## ordered In₀.₇₅Ga₀.₂₅Se (space group P3m1), substitutional I on the Se site (site 2 of 4), 6.25% I
r2SCAN+rVV10 results
calculated largest Eg near the Fermi energy: 0.642 eV
calculated HOMO-LUMO gap: 0.000 eV

## GaCoMnTa (space group F4̄3m), substitutional Ru on the Co site, 1 in 8
DFT (PBEsol) results
substitutional energy: -0.03 eV

## ZnAg₂Sc (110) (space group P4mm), 11.7 Å film
HSE06 hybrid DFT results
workfunction: 3.96 eV

## Ga₃BP₄ (space group P4̄m2), substitutional Hg on the Ga site (site 2 of 2), 1 in 12
DFT (PBEsol) results
calculated HOMO-LUMO gap: 0.000 eV

## TaZr₂HfN₄ (space group P3m1), neutral Hf-site vacancy, 32-atom cell, from the pure elements
r2SCAN meta-GGA results
energy of formation: 2.43 eV

## LaPt3Sb (space group I4mm), (100) surface, 10.4 Å film
r2SCAN meta-GGA results
avg. NN distance rNN: 2.656 Å
vertical distance between the film's topmost and bottommost nuclei: 9.968 Å
shortest nearest-neighbor distance: 2.523 Å

## Ba2SrIn2As2P2 (space group Cm)
MACE-MPA-0+D3(BJ) (machine-learned potential) results
volume per atom: 28.6 Å^3/atom

## SnCdPbTe₃ (010) (space group Imm2), 6.3 Å film
r2SCAN meta-GGA results
calculated minimum direct band gap: 0.605 eV